{"formula": "a-Si3N4 surface model with NH2 and NH terminations (areal densities of 4.3 and 4.3 nm⁻², respectively)", "case": "band of the bend of NH bonded to Hf and Si (one mode per cell) at the reacting site after the step N-H* + Hf(NMe2)4 → N-Hf(NMe2)3* + HNMe2, computational cell 1.2 nm² in area", "xc": "r2SCAN+rVV10", "remark": "such values missed their lab check in r2SCAN+rVV10; one small patch, and a learned potential made the glass; the product may have lower forms", "harmonic frequency [cm-1]": 1062}
{"formula": "2H-AlN", "case": "complex formed by Hf replacing Al and a H interstitial, charge -1, C1 symmetry, local vibrational mode: the 3rd highest of 3", "xc": "HSE06 at r2SCAN's lattice", "harmonic vibrational frequency [cm-1]": 1275}
{"formula": "cubic Sc2O3", "sg": "Ia-3", "case": "N on O's site next to a vacancy of Sc, charge 0, C1 symmetry, local vibrational mode: the only one, mainly a stretch of O-N", "xc": "PBEsol at r2SCAN's lattice", "remark": "its lab check passed, but had no case like this", "harmonic vibrational frequency [cm-1]": 1456}
{"formula": "a-SiO2 with 4.1 surface OH sites per nm²", "case": "band of the Si-O stretch of OH bonded to Ru and Si (mixed with the Si-O stretch of OH bonded to Si; one mode per cell) at the reacting site before the step O-H* + O-Ru(C5H5)* → (O)2Ru* + CpH (earlier: RuCp2 binds at O-H and loses Cp as CpH), computational cell 1.5 nm² in area", "xc": "r2SCAN+rVV10", "remark": "such values missed their lab check in r2SCAN+rVV10; one small patch, and a learned potential made the glass", "harmonic frequency [cm-1]": 913}
{"formula": "rutile GeO2", "sg": "P42/mnm", "case": "complex formed by Si replacing Ge and a vacancy on the O sublattice, charge +2, C2v symmetry, local vibrational mode: the only one, mainly a stretch of O-Si", "xc": "DFT-r2SCAN", "remark": "its lab check passed, but had no case like this", "harmonic vibrational frequency [cm-1]": 955, "harmonic wavenumber for ²⁸Si → ³⁰Si isotopic substitution at the Si atom of the defect [cm-1]": 950, "harmonic vibrational frequency with ¹⁸O substituted for ¹⁶O at an O site 1.66 Å from the defect Si atom [cm-1]": 920}
{"formula": "4H-SiC", "case": "complex formed by Sc replacing Si and an O interstitial, 4H polytype, charge -1, Cs symmetry, local vibrational mode: the 2nd highest of 3, mostly of atoms other than the defect's O", "xc": "HSE06 at r2SCAN's lattice", "remark": "may lie within the host's longitudinal optical band", "harmonic vibrational frequency [cm-1]": 1012}
{"formula": "cubic diamond (C)", "case": "complex formed by a substitutional N atom and a substitutional Si atom, charge -1, Cs symmetry, local vibrational mode: the highest of 2", "xc": "PBEsol at r2SCAN's lattice", "harmonic vibrational frequency [cm-1]": 1443}
{"formula": "zinc-blende GaP", "sg": "F-43m", "case": "complex formed by Mg replacing Ga and O replacing P, charge -1, Cs symmetry, local vibrational mode: the 2nd highest of 3", "xc": "HSE06 at r2SCAN's lattice", "harmonic vibrational frequency (64-site supercell, single k-point) [cm-1]": 496}